Calculated properties

Crystal & Symmetry & System & Functional & Remark & Cd–N nearest-neighbour bond length for charge -1 [Å] & off-center displacement of Cd (charge state -1) [Å] \\
\hline
Al7BN8 & Cm & Cd on Al's site, an ordered alloy, on the 4b site with 4 N neighbours at a mean 1.90 Å & r2SCAN & this charge state isn't settled & 2.15 & 0.07 \\